SnZrSrBaO$_{6}$ (#216), under uniaxial strain of +3% in the [001] direction, other dimensions fixed
functional: DFT-PBEsol
remark: doubtful
strain-induced change in total energy: 10.93 meV/atom

ZnMn$_{2}$CdTe$_{4}$ (#6)
functional: DFT-PBE
mean atomic volume: 32.4 A^3/atom